DFT results

BeClF [Pna21] was studied in AFQMC on cohesion (with the RPA's size correction), where its AFQMC cohesive energy equals 4.51 eV per atom and its proportion of the cohesion energy arising from correlation effects equals 21 %.
cesium indium hydride (CsInH4) [I-42m] was studied in AFQMC on cohesion (with the RPA's size correction), where its AFQMC cohesive energy equals 2.24 eV per atom and its proportion of the cohesion energy arising from correlation effects equals 28 %.
γ-Li2BeSiO4 was studied in AFQMC on cohesion (with the RPA's size correction), where its AFQMC cohesive energy equals 5.70 eV per atom and its proportion of the cohesion energy arising from correlation effects equals 28 %.
calcium beryllium nitride (CaBe2N2) [I4/mcm] was studied in AFQMC on cohesion (with the RPA's size correction), where its AFQMC cohesive energy equals 4.97 eV per atom and its proportion of the cohesion energy arising from correlation effects equals 33 %.
cesium rubidium oxide (CsRbO) [F-43m] was studied in AFQMC on cohesion (with the RPA's size correction), where its AFQMC cohesive energy equals 2.51 eV per atom and its proportion of the cohesion energy arising from correlation effects equals 67 %.
MgAs2O6 [P-31m] was studied in AFQMC on cohesion (with the RPA's size correction), where its AFQMC cohesive energy equals 4.54 eV per atom and its proportion of the cohesion energy arising from correlation effects equals 51 %.